Computed values

| Formula | Space group | Case | Functional | V/N [Å^3/atom] |
|---|---|---|---|---|
| ScAl5N6 | C2/m | -2% uniaxial strain along [010] | DFT (PBEsol) | 8.7 |
| Ti3VC2N2 | R3m, No. 160 | - | DFT (r2SCAN) | 9.6 |
| Fe2Pt3Ni3 | Cmmm | at 5 GPa | DFT (PBE) | 12.8 |
| GeSb2S4 | R3m, No. 160 | +1% strain applied along the [0001] axis | r²SCAN+rVV10 | 23.5 |